Calculated properties

Within ωB97M(2)//PBE0-D3(BJ), the gas-phase reaction InH2(CF3) → InH(CF3) + H (remark: not checked against measurements) is found to have a DH_298 (bond dissociation enthalpy) of 298.8 kJ mol⁻¹.
An O atom (bonded to 2 In and 1 Zn; to 3 In and 1 Zn without the defect; 3.82 Å from the defect) at interstitial H (charge +1; as a hydroxyl; nearest metals Zn at 2.5 Å, In at 2.7 Å, In at 2.7 Å, In at 2.7 Å and Zn at 2.9 Å) in amorphous indium gallium zinc oxide with an atomic ratio of In:Ga:Zn = 2:1:3 was studied in HSE06 on r²SCAN geometries (remark: such values missed their lab check; a learned potential made the glass; includes a lasting rearrangement of the glass), where its ¹⁷O NMR quadrupolar coupling parameter C_Q equals -5.31 MHz.
Within r2SCAN meta-GGA, an O atom (bonded to 1 Ga and 2 Zn; 2.84 Å from the defect) at interstitial H (charge -1; as H on metal; nearest metals Zn at 1.6 Å, Ga at 2.4 Å, Zn at 2.8 Å, Zn at 2.9 Å and Zn at 3.0 Å) in amorphous indium gallium zinc oxide with an atomic ratio of In:Ga:Zn = 1:3:6 (remark: such values missed their lab check; a learned potential made the glass; usually not the lowest form at this charge) is found to have a ¹⁷O NMR quadrupolar coupling parameter C_Q of 4.71 MHz and an asymmetry parameter of the nuclear quadrupole interaction of 0.43.
Within B2GP-PLYP-D3(BJ)//ωB97X-D3(BJ), the gas-phase ion-pair formation e⁻ + SeCl(NH2) → Se(NH2)⁺ + Cl⁻ + e⁻ (remark: not checked against measurements) is found to have a thermodynamic energy threshold E_thr at 0 K of 7.53 eV.
An In atom (bonded to 6 O; 3.73 Å from the defect) at an O vacancy holding one H (charge -1; as H on metal; the missing O was bonded to 2 In and 1 Zn; nearest metals In at 1.6 Å, In at 1.8 Å, Zn at 2.3 Å, In at 3.2 Å and In at 3.3 Å) in amorphous In-Zn mixed oxide with a molar In-to-Zn ratio of 1:1 was studied in HSE06 on r²SCAN geometries (remark: such values missed their lab check, which had only other elements; a learned potential made the glass; the structure isn't a minimum in HSE06; it may ionize in a larger cell; metals trap two of the electrons, and in HSE06 such forms are almost never as stable as charge +1), where its QCC C_Q for In-115 equals 249 MHz.
Substitutional Pb solute on the Rh site at a coherent (111) twin boundary in Rh (rhodium) (space group Fm-3m) was studied in r2SCAN meta-GGA (remark: this method missed its lab check), where its change in fault energy per 1% of sites, estimated for a dilute random solid solution equals -2.6 mJ/m².
Interstitial Ti (Ti_i) in Si (silicon) (charge +2, spin 1, about C3v symmetry, nucleus: Si with 4 Si at 2.35 to 2.36 Å, 5.95 Å from the atom with the most spin, mean of 3 alike) was studied in r²SCAN on HSE06 geometries, where its ∫(ρ↑ − ρ↓) dV over the atom's Voronoi cell equals 0.002 electrons.
An O atom (neighbours Ga at 1.82 Å (which has 4 O), Ga at 1.87 Å (4 O), Ga at 1.91 Å (3 O); 2.91 Å from the defect) at an O vacancy (charge +1; the missing O was bonded to 4 Ga; nearest metals Ga at 1.9 Å, Ga at 2.1 Å, Ga at 2.4 Å, Ga at 2.4 Å and Ga at 3.2 Å) in amorphous In-Ga mixed oxide with a molar In-to-Ga ratio of 1:5 was studied in HSE06 on r²SCAN geometries (remark: a learned potential made the glass; this form is never the stable one in HSE06), where its s-like net spin within the atom's PAW radius equals 0.009 electrons and its p-electron spin moment of the atom within its PAW sphere equals 0.044 electrons.
Within RPBE-D3//r²SCAN+rVV10, ZrCp(NMe2)3 adsorbed on fluorinated wurtzite ZnO(10-10), with 11.9 F per nm² (coverage 0.50 per nm², intact) (remark: not checked against measurements; the surface is metastable, as it has a lower form; a bond of the surface opens) is found to have an electronic adsorption energy ΔE_ads, exothermic negative of -2.23 eV.
one Sn atom on suspended single-layer 1H-MoS2 with one O substituting for S on the upper side was studied in RPBE on r²SCAN+rVV10 geometries (remark: the same calculation in r2SCAN+rVV10 missed its lab check), where its maximum binding energy over all sites, relative to the free atom (positive = bound) equals 0.62 eV, its ETS (through-sheet penetration, free atom = 0) equals 5.35 eV, its lowest-energy-site energy with respect to an adatom on the pristine monolayer equals 0.02 eV and its energy change from an adatom on the pristine sheet to the transition state for crossing the sheet equals 5.99 eV.
An O vacancy (charge +1; the missing O was bonded to 1 Ga and 3 Zn; nearest metals Zn at 1.6 Å, Zn at 1.9 Å, Zn at 2.2 Å, Ga at 3.2 Å and Zn at 3.2 Å) in amorphous Ga-Zn mixed oxide with a molar Ga-to-Zn ratio of 1:2 was studied in HSE06 on r²SCAN geometries (remark: not checked against measurements; a learned potential made the glass; this form is never the stable one in HSE06), where its rms width of the whole ESR spectrum from In, Ga and H hyperfine coupling equals 2.8 mT, its standard deviation σ of the entire In, Ga and H hyperfine pattern in ESR after removing the nucleus with the largest contribution equals 0.9 mT and its spin participation number divided by the number of atoms in the cell (N ≈ 160) equals 0.055.
An O atom (bonded to 2 In and 1 Ga at 1.81 to 2.24 Å) in amorphous In-Ga mixed oxide with a molar In-to-Ga ratio of 3:1 (defect-free, melt-quenched sample 2) was studied in LAK on r²SCAN geometries (remark: such values missed their lab check; a learned potential made the glass), where its ¹⁷O NMR quadrupolar coupling parameter C_Q equals 3.68 MHz.
The reaction F* + aniline → NHPh* + HF on fluorine-terminated TiN(111) with fluorine on every site that the next nitrogen layer would occupy (A = 0.93 nm², P = 10 Pa) was studied in transition-state theory on r²SCAN+rVV10 (remark: not checked against measurements), where its Arrhenius activation energy of the gaseous product's desorption step, 250 °C equals 0.19 eV, its log10 of the frequency factor for desorption of the gaseous product in s⁻¹ at 250 °C equals 14.2 and its 250 °C desorption rate constant of the gaseous product, as log10(k/s⁻¹) equals 12.4.
wurtzite Al0.67Sc0.33N co-doped with Zn (4.17% of cation sites) and Ti (4.17% of cation sites) (σ = 0, monodomain, single SQS configuration, Al28Sc16Ti2Zn2N48) was studied in r²SCAN+rVV10 (remark: this method missed its lab check), where its d33 equals 27.6 pm/V, its d31 equals -9.8 pm/V, its d15 equals -2.3 pm/V and its thin-film piezoelectric coefficient d33,f along c, substrate-clamped equals 13.93 pm/V.
the dissociation of adsorbed SiH2(CH3)2 into adsorbed SiH(CH3)2 and H on Cu(111) was studied in harmonic transition-state theory on rev-vdW-DF2 (remark: this method missed its lab check on barriers), where its log10 of the forward rate constant in s⁻¹ at 200 °C equals 12.3, its log10 of the forward rate constant in s⁻¹ at 300 °C equals 12.4, its log10 of the forward rate constant in s⁻¹ at 400 °C equals 12.4, its log10 of the reverse rate constant in s⁻¹ at 300 °C, per site at unit coverages equals 9.9 and its log10 of the fraction of gas-phase collisions with the surface that lead to reaction at 300 °C equals -0.1.
Within transition-state theory on r²SCAN+rVV10, the reaction H* + H* → H2(g) (recombinative desorption) at two top atoms that surface each other across a trough (Ga-H and As-H) on otherwise clean GaAs(110) (1.35 nm² cell) (remark: this method missed its lab check on barriers) is found to have a log10(k/s⁻¹) at 400 °C of 8.5, a log10(k/s⁻¹) at 550 °C of 9.3 and a log10(k/s⁻¹) at 700 °C of 9.9.
Within scalar-relativistic CCSD(T), a two-atom system of uncharged Ca and Ti in free space (lowest-energy electronic solution found, vs. two non-interacting atoms) (remark: not checked against measurements) is found to have an interaction energy at a separation of 0.25 Å of 5374.1 eV, an interaction energy at a separation of 0.3 Å of 3530.1 eV, an interaction energy at a separation of 0.35 Å of 2409.8 eV, an interaction energy at a separation of 0.4 Å of 1689.0 eV, an interaction energy at a separation of 0.45 Å of 1219.2 eV and an interaction energy at a separation of 0.5 Å of 907.8 eV.
polar orthorhombic (Pca21) HfO2 with Co on 3.12% of the cation sites and compensating vacancies on 1.56% of the O sites (stress-free, one quasi-random Hf31CoO63 cell, single domain, axis 1 the long one and 3 along the polarization as counted from fluorite) was studied in r²SCAN+rVV10, where its piezoelectric tensor component e33 at fixed internal coordinates equals 0.59 C/m2, its internal-strain contribution to the piezoelectric constant e33 equals -1.87 C/m2 and its unrelaxed-ion elastic constant C33 equals 447 GPa.
the gas-phase reaction AlCl2(NCO) → AlCl2 + NCO was studied in a collision-limit estimate on ωB97M(2)//PBE0-D3(BJ) (remark: not checked against measurements), where its log₁₀ of the upper-bound high-pressure-limit rate coefficient in s⁻¹ at 200 °C equals -37.1, its log₁₀ of the upper-bound high-pressure-limit rate coefficient in s⁻¹ at 300 °C equals -27.4 and its log₁₀ of the upper-bound high-pressure-limit rate coefficient in s⁻¹ at 400 °C equals -20.6.
The initial uptake of tetrakis(dimethylamido)titanium after the inhibitor aniline (100 Pa; a full layer wherever it stays) on pristine Ru(0001) compared with an amorphous Si3N4 surface carrying 4.3 NH2 and 4.3 NH groups per nm² (precursor supplied at 10 Pa) was studied in transition-state theory on rev-vdW-DF2//r²SCAN+rVV10 (no better than guessing on published processes) (remark: this method missed its lab check on sticking probabilities; first steps on ideal surfaces, not a film's selectivity; one patch of a glass that a learned potential made; the slab has a lower form; this approach missed its lab check on selectivity; uptake on Ru(0001) may be too high), where its log10 of the ratio of the uptake rate on Ru(0001) to that on Si3N4 at 150 °C equals -2.2, its log10 of the ratio of the uptake rate on Ru(0001) to that on Si3N4 at 250 °C equals -2.3 and its log10 of the ratio of the uptake rate on Ru(0001) to that on Si3N4 at 350 °C equals -2.4.
the gas-phase dissociative ionization e⁻ + WO2Me → WO2 + CH3⁺ + 2 e⁻ was studied in CCSD(T)//ωB97X-D3(BJ) (remark: not checked against measurements; some of this molecule's thresholds have a large triples correction), where its thermodynamic energy threshold E_thr at 0 K equals 13.08 eV.
Within RPBE//r²SCAN+rVV10, butanethiol adsorbed on molybdenum (110) surface with an ordered (2×1) oxygen adlayer in three-fold hollows at half-monolayer coverage (cell footprint 1.12 nm²) (remark: not checked against measurements) is found to have an adsorption energy for molecular (undissociated) adsorption, negative if favourable of 0.03 eV.
Within CCSD(T)//PBE0-D3(BJ), the gas-phase reaction [ZnHEt]2 → 2 ZnHEt (remark: not checked against measurements) is found to have a ΔH_diss at 298 K of 48.7 kJ mol⁻¹.
Within r²SCAN ΔSCF on r²SCAN+rVV10 geometries, a C atom (in C3H10HfNO2; bonded to 2 H, N and C) of the adsorbed product of the step O-Hf(NEtMe)2(OH)* + H2O → O-Hf(NEtMe)(OH)2* + HNEtMe (earlier: Hf(NEtMe)4 binds at O-H and loses NEtMe as HNEtMe, then H2O replaces the grafted group's NEtMe with OH, releasing HNEtMe) on SiO2(101) (α-cristobalite, single SiOH: 4.9 nm⁻²) (adsorbed at a surface density of 0.61 × 10¹⁴ per cm²) (remark: its lab check passed, but had no case like this; the product may have lower forms) is found to have a C 1s BE (vs. E_vac of the adsorbate-free surface, one-point calibration to experiment) of 291.21 eV.
Within ωB97M(2)//PBE0-D3(BJ), the gas-phase reaction BH2(NiPr2) → BH + HNiPr2 (remark: not checked against measurements; the saddle lies below the separated products; the program warned about an electronic state) is found to have a ΔH‡_298K for a single step of 440.8 kJ mol⁻¹.
the gas-phase reaction Si(OH)(OtBu)3 → Si(OH)(OtBu)2 + OtBu was studied in ωB97M-V//PBE0-D3(BJ) (remark: not checked against measurements), where its DH_298 (bond dissociation enthalpy) equals 536.2 kJ mol⁻¹, its Gibbs free energy of reaction at 298 K and 1 bar equals 471 kJ mol⁻¹, its Gibbs free energy of reaction at 500 K and 1 bar equals 425 kJ mol⁻¹ and its Gibbs free energy of reaction at 700 K and 1 bar equals 379 kJ mol⁻¹.
CaAl4 (space group I4/mmm) (0.2 atomic percent excess aluminum) was studied in PBEsol + dilute-defect thermodynamics (remark: the same calculation in r2SCAN missed its lab check on diffusion in compounds), where its effective activation energy of Al vacancy diffusion along the c axis at 300 °C (formation + migration) equals 0.74 eV, its apparent c-axis diffusion activation energy at 300 °C, Ca antisite–vacancy complex mechanism, formation plus migration equals 4.94 eV and its apparent activation energy for diffusion parallel to c by the Al interstitial mechanism at 300 °C, formation and migration energies combined equals 2.18 eV.
N on S's site beside N on S's site in the same plane in free-standing monolayer 2H-WS2 was studied in HSE06 hybrid DFT (remark: such values missed their lab check), where its (1+/0) level relative to the valence band maximum equals -0.24 eV, its (1+/0) level's depth below the conduction band minimum equals 2.60 eV, its vacuum-referenced (+1/0) charge transition level equals -6.35 eV, its (0/1−) level relative to the valence band maximum equals 1.12 eV, its (0/1−) level's depth below the conduction band minimum equals 1.25 eV and its vacuum-referenced (0/-1) charge transition level equals -5.00 eV.
a free-standing (100) film of 2 cation layers cut from monoclinic (P21/c) ZrO2 (bare) was studied in r²SCAN+rVV10 (remark: not checked against measurements), where its ⟨q_Bader⟩ of cations in cation layer 1 (surface layer = 1, average of both faces) equals 2.57 e.
Ga–Sb bond cleavage in Ga(OH)2(H2O)-SbH2 (a cluster model of GaSb) by HBr in aqueous solution (microsolvated by 3 additional H2O, c(preassociated etchant) = 1 mol/L, direct path without an adduct) was studied in ωB97M-V/SMD//B3LYP-D4 (remark: this method missed its lab check; a lower path may exist; the metal has fewer neighbors than in many solids, so may react far more easily than its film; the metal may hold too few waters; ωB97M-V's barriers on metals are below measured ones), where its maximum Gibbs energy rise from the reactants or any minimum to a later transition state at 25 °C equals 94.6 kJ mol⁻¹ and its log10 of the reaction rate per bond in 1/s from the Eyring equation at 25 °C with the preassociated etchant complex at 1 M equals -3.8.
the reaction Ru(C6H6)(chd)* → Ru(cyclo[CH2CHCHCHCHCH])(C6H6)* + H* on Ru(0001) (chd: 1,3-cyclohexadiene) was studied in rev-vdW-DF2, where its C–H distance in the transition state, breaking bond equals 1.57 Å, its magnitude of the TS imaginary frequency with the slab atoms held fixed equals 874 cm⁻¹, its net charge on the adsorbate at the saddle point (Bader partitioning) equals -0.02 e and its zero-point energy correction to the forward activation energy equals -0.15 eV.
the elementary step Ta(NH3)Br2* → Ta(HBr)(NH2)Br* on the N termination of ε-TaN(10-11) was studied in optB88-vdW//rev-vdW-DF2 (remark: this method puts whole depositions too far uphill), where its ΔE_rxn (species adsorbed separately) equals 1.29 eV.